Calculated properties

fluorinated monoclinic HfO2(-111), with 18.3 F per nm², surface Hf atom (bonded to 4 F and 4 O; 2.2 Å below the adsorbate-free surface's top heavy atom) beside intact adsorbed H2S, coverage 0.76 per nm² / r²SCAN ΔSCF on r²SCAN+rVV10 geometries (remark: its lab check passed, but had no case like this; the surface is metastable, as it has a lower form; its calibration, in a metal, may not carry over; a bond of the surface opens; less sure for a transition metal in a compound) / BE(Hf 4f7/2) relative to E_vac of the surface prior to adsorption (single-line experimental calibration): 24.81 eV